Calculations on FrCsAgScCl6 (space group #216) with GGA-PBEsol (remark: doubtful) yield an electron band mass of 6.26 mₑ.
With PBEsol+D3(BJ), we obtain for AsSeCl (space group #186) an electron band mass of 0.28 mₑ.
Calculations on MgPb2S2Se (space group #139) with HLE16 yield an electron band mass of 0.32 mₑ.
With DFT-LDA, we obtain for Zn2ZrO4 (space group #55) an electron band mass of 0.35 mₑ.
With r2SCAN+rVV10, we obtain for Li2MgHfSe4 (space group #10) an electron band mass of 0.43 mₑ.
With rev-vdW-DF2, we obtain for Ti2Pt2GeSn (space group #160) an electron band mass of 0.59 mₑ.
Calculations on NaLi5Cl3Br3 (space group #1) with GGA-PBEsol yield an electron band mass of 0.45 mₑ.
With r²SCAN, we obtain for Li2ZnSc2Se4S (space group #8) an electron band mass of 2.37 mₑ.
Calculations on BSi2P (space group #122) with GGA-PBEsol (remark: doubtful: the gap is so narrow that the bands may be inverted) yield an electron band mass of 0.29 mₑ.
Calculations on SnHfO3 (space group #160) with TASK yield an electron band mass of 0.44 mₑ.
With TASK, we obtain for B5N4P (space group I-4) (remark: doubtful) an electron band mass of 0.35 mₑ.
Calculations on Na2LiTaS4 (space group #111) with r²SCAN yield an electron band mass of 1.76 mₑ.
With GGA-PBEsol, we obtain for NaTlS (space group #156) an electron band mass of 0.22 mₑ.
With r2SCAN+rVV10, we obtain for Mg2HgI6 (space group #12) an electron band mass of 1.10 mₑ.
Calculations on AlSb2O4Br (space group #123) with GGA-PBEsol yield an electron band mass of 0.24 mₑ.
With PBEsol+U, we obtain for CdHg2Zn3S6 (space group #156) an electron band mass of 0.08 mₑ.
Calculations on Li2HgGeS2Te2 (space group C2) with HSE yield an electron band mass of 0.18 mₑ.
Calculations on Mg2Hg4Se3S3 (space group P1) with r²SCAN yield an electron band mass of 0.11 mₑ.
Calculations on Ga5P2As2Sb (space group #119) with GGA-PBEsol yield an electron band mass of 0.05 mₑ.
With r²SCAN, we obtain for Rb2Be2Br5Cl (space group #8) an electron band mass of 0.39 mₑ.
With GGA-PBEsol, we obtain for CsRbO2 (space group Imm2) an electron band mass of 0.59 mₑ.
Calculations on HgSc4As4Se (space group #160) with SCAN+rVV10 yield an electron band mass of 2.87 mₑ.
Calculations on BaMgC2O6 (space group #148) with HSEsol yield an electron band mass of 0.91 mₑ.
Calculations on YScN2 (space group #65) with r²SCAN yield an electron band mass of 0.22 mₑ.
Calculations on Ga2Al5InN8 (space group Pm) with GGA-PBEsol yield an electron band mass of 0.25 mₑ.
Calculations on LiAuH2 (space group #166) with r²SCAN yield an electron band mass of 0.11 mₑ.
Calculations on NaHI2 (space group I4/mcm) with DFT-LDA yield an electron band mass of 0.25 mₑ.
With r2SCAN+SOC, we obtain for Na4AlInI6 (space group #12) (remark: doubtful) an electron band mass of 0.33 mₑ.
Calculations on RbAgS (space group #194) with GAM yield an electron band mass of 0.14 mₑ.
With r²SCAN, we obtain for CsInTe (space group #156) an electron band mass of 0.37 mₑ.
With AM05, we obtain for AuScTe2 (space group I-42d) an electron band mass of 0.64 mₑ.
Calculations on Ba2AlBiO6 (space group Fm-3m) with SCAN yield an electron band mass of 0.13 mₑ.